{"compound": "Ca9In3N2", "space_group": "P-3m1", "system": "neutral In vacancy (site 2 of 2), 28-atom cell", "method": "GGA-PBEsol", "remark": "doubtful: the average over energy may be far from the value at the Fermi level itself, and can even change the other way", "density of states within about 0.4 eV of the Fermi level [states/eV per atom]": 0.682}
{"compound": "WCr4Ga", "space_group": "#216", "method": "GGA-PBEsol", "density of states within about 0.4 eV of the Fermi level [states/eV per atom]": 0.718}
{"compound": "delafossite CuGaO2", "space_group": "R-3m", "system": "Zr substituting for Cu, 14.3% Zr", "method": "GGA-PBEsol", "net spin moment of the cell [μB]": 1.012}
{"compound": "Sr3Cu2Sn4", "space_group": "#12", "method": "PET-MAD-S 1.6 (machine-learned potential)", "volume [Å³/atom]": 28.6}
{"compound": "(010)-oriented Mn3ReO6 surface", "space_group": "#14", "system": "10.5 Å thick film", "method": "r²SCAN", "remark": "not the ground state; doubtful", "mean distance to the nearest neighbour [Å]": 1.922, "distance between the film's outermost nuclei [Å]": 11.46, "shortest distance between two atoms [Å]": 1.690}
{"compound": "ZrPtSSe3", "space_group": "Pm", "system": "neutral Pt-on-Zr antisite, 24-atom cell, from the pure elements", "method": "LDA", "remark": "doubtful: it includes the strain energy of another functional's geometry", "formation energy [eV]": 3.40}
{"compound": "V12CuGe3", "space_group": "Pmmm", "method": "r²SCAN", "lattice constant a [Å]": 4.723, "lattice constant b [Å]": 4.733, "lattice constant c [Å]": 9.419}
{"compound": "AuSnBi", "space_group": "#146", "method": "vdW-DF2", "calculated band gap [eV]": 0.00}
{"compound": "AuGaSe2", "space_group": "#121", "method": "HISS", "electron effective mass [m_e]": 0.45}
{"compound": "(11-20)-oriented MgPt2Ga surface", "space_group": "#194", "system": "10.6 Å thick film", "method": "mBEEF", "work function [eV]": 4.78}
{"compound": "BN", "space_group": "#216", "method": "HSE", "calculated widest gap near the Fermi level [eV]": 5.809, "calculated gap between filled and empty levels [eV]": 5.809, "expt.": "band gap 6.1 eV (zinc blende, indirect)"}
{"compound": "D03 Cu3Al", "system": "silicon substituting for copper (Si(Cu)) (next to 4 Al and 4 Cu), 1 in every 24 substituted", "method": "HSE", "density of states within about 0.4 eV of the Fermi level [states/eV per atom]": 0.217}